First-principles data

Within r2SCAN+DMFT at 600 K with J = 0.5 eV and a fixed double counting, Co₃Fe₅ (#229) (j: 0.5, double counting: fixed, bands: r2scan, kelvin: 600) is found to have a resistivity change with the assumed scattering rate scaled by 0.1 of 37 %, a S²σ (paramagnetic, DMFT, T = 600 K) of 0.0 μW/(cm K²) and an electronic contribution to the thermal conductivity of the paramagnetic phase at 600 K (DMFT) of 41.8 W m-1 K-1.